Simulation summary

DFT-r2SCAN run on ScZrN2 (P6_3/mmc, No. 194) finished: bulk modulus = 234 GPa
DFT-r2SCAN run on Sc2Fe (I4/mmm, No. 139) finished: bulk modulus = 70 GPa
DFT-r2SCAN run on LaRuGeH (P4/nmm, No. 129) finished: bulk modulus = 85 GPa
r2SCAN+rVV10 run on chalcopyrite copper gallium diselenide finished: bulk modulus = 73 GPa; vs measured: bulk modulus = 71 GPa (chalcopyrite)
DFT-r2SCAN run on LaHfPt (P4/nmm, No. 129) finished: bulk modulus = 96 GPa
DFT-r2SCAN run on ZrNb2C2 (Immm, No. 71) finished: bulk modulus = 204 GPa
r2SCAN+rVV10 run on HgCdAsBr (Pmma, No. 51) finished: bulk modulus = 27 GPa
DFT-r2SCAN run on Y6RuZn5 (Cmmm, No. 65) finished: bulk modulus = 72 GPa